DFT results

crystal & case & method & r(W–F) [Å] & W–O(oxo) bond distance [Å] & W–O(hydroxo) bond length [Å] & shortest W–OH2 bond length [Å] & longest W–water bond distance [Å] \\
\hline
[WO$_{2}$F(OH)(H$_{2}$O)$_{2}$]⁰(aq) & distorted octahedral, singlet & B3LYP-D4/C-PCM with no outer waters & 1.933 & 1.733 & 1.921 & 2.318 & 2.351 \\